DFT results

formula & symmetry & method & n & double refraction & measured \\
\hline
Nb8 O22 Si1 & C2, monoclinic & r²SCANh, of the electrons alone, at long wavelengths & 2.127 & 0.069 & - \\
Mg5ZrTa2N8 & P-1 & r²SCAN, of the electrons alone, at long wavelengths & 2.784 & 0.271 & - \\
gamma-tungstia & - & r²SCAN, of the electrons alone, at long wavelengths & 2.308 & 0.318 & refractive index 2.5 (single crystal, 298 K, mean of principal indices, modified Chaulnes method), size of the birefringence 0.42 (single crystal, 298 K, maximum birefringence, modified Chaulnes method) \\
sodium aluminum dioxide (NaAlO$_{2}$) & P2$_{1}$/c, monoclinic & PBEsol, of the electrons alone, at long wavelengths & 1.635 & 0.026 & NaAlO2 (Pna21): refractive index 1.566 (at 589 nm) \\
perovskite MnVO$_{3}$ & Pnma, orthorhombic & HSE06, on the structure from r²SCAN+U, of the electrons alone, at long wavelengths & 2.587 & 0.241 & - \\
Gd3ScO6 & P21/c & HSE06, on the structure from r²SCAN, of the electrons alone, at long wavelengths & 2.033 & 0.062 & - \\
Ba4 C1 F22 N2 Ti4 & P$\bar{1}$, triclinic & r²SCANh, of the electrons alone, at long wavelengths & 1.640 & 0.221 & - \\
MoTeO6 & R-3 & HSE06, of the electrons alone, at long wavelengths & 2.316 & 0.042 & - \\
Mg8 N16 Sn7 Ti1 & P1, triclinic & r²SCAN, of the electrons alone, at long wavelengths & 2.336 & 0.073 & - \\
brannerite-type manganese(II) metavanadate & C2/m, monoclinic & PBEsol+U, of the electrons alone, at long wavelengths & 2.552 & 0.302 & - \\
Hf3 Na4 O9 & P2$_{1}$2$_{1}$2$_{1}$, orthorhombic & r²SCAN0, of the electrons alone, at long wavelengths & 1.729 & 0.015 & - \\
calcite-type aluminium orthoborate & - & r²SCAN, of the electrons alone, at long wavelengths & 1.743 & 0.073 & - \\
Ca4 Cr1 O12 Ti1 V2 & P$\bar{1}$, triclinic & HSE06, on the structure from r²SCAN+U, of the electrons alone, at long wavelengths & 2.385 & 0.036 & - \\
Ba3SrSc2Ta2O12 & Pn-3m & HSEsol, of the electrons alone, at long wavelengths & 2.065 & 0.000 & - \\
Lu4Be3O9 & P21/c & r²SCAN0, of the electrons alone, at long wavelengths & 1.787 & 0.039 & - \\
Ga11 Mg1 Nb3 O24 & Cm, monoclinic & r²SCAN, of the electrons alone, at long wavelengths & 2.070 & 0.342 & - \\
Zn10Si9As4P12Te4 & I-4 & r²SCANh, of the electrons alone, at long wavelengths & 3.066 & 0.004 & - \\
O12 Sn4 Ti1 Zr3 & R3m, rhombohedral & HSE06, of the electrons alone, at long wavelengths & 2.295 & 0.129 & - \\
Al9 Cs2 Ge10 Lu1 O40 Tl8 & P$\bar{4}$, tetragonal & HSE06, of the electrons alone, at long wavelengths & 1.638 & 0.035 & - \\
Ca2 Fe4 Gd1 Na1 O24 Ti8 & Pmm2, orthorhombic & HSE06, on the structure from r²SCAN+U, of the electrons alone, at long wavelengths & 2.332 & 0.078 & - \\
CuTa3O8 & P21/c & r²SCANh, of the electrons alone, at long wavelengths & 2.367 & 0.117 & - \\
K7NaNb8O16F16 & Pm & r²SCANh, of the electrons alone, at long wavelengths & 1.748 & 0.395 & - \\
Ga1 Mn1 O8 V2 & P$\bar{1}$, triclinic & HSE06, on the structure from r²SCAN+U, of the electrons alone, at long wavelengths & 2.189 & 0.234 & - \\
F8 K4 Nb3 O8 Ta1 & P2/c, monoclinic & r²SCANh, of the electrons alone, at long wavelengths & 1.740 & 0.375 & - \\
Al6 Ga5 Nb3 O24 Zn1 & Cm, monoclinic & r²SCAN, of the electrons alone, at long wavelengths & 2.097 & 0.581 & - \\
Cu1 Na2 O4 Ti1 & P$\bar{1}$, triclinic & HSE06, on the structure from r²SCAN+U, of the electrons alone, at long wavelengths & 1.981 & 0.435 & - \\
lead(II) titanate (PbTiO$_{3}$) & Cmcm, orthorhombic & HSE06, of the electrons alone, at long wavelengths & 2.516 & 0.099 & PbTiO3 (tetragonal, P4mm): refractive index 2.75 (at 589 nm) \\
Al2 B2 O7 Sr1 & R32, rhombohedral & PBE0, of the electrons alone, at long wavelengths & 1.519 & 0.066 & - \\
Mn7 O18 Ti2 & C2/m, monoclinic & PBEsol+U, of the electrons alone, at long wavelengths & 2.973 & 0.564 & - \\
CuTiO3 & P-1 & HSEsol, of the electrons alone, at long wavelengths & 2.292 & 0.281 & - \\
Cu2 Ni1 O4 Ti1 & C2/m, monoclinic & HSE06, on the structure from r²SCAN+U, of the electrons alone, at long wavelengths & 2.420 & 0.221 & - \\
Ag1 Au1 Na2 Se2 & C2/m, monoclinic & r²SCAN, of the electrons alone, at long wavelengths & 2.196 & 0.543 & - \\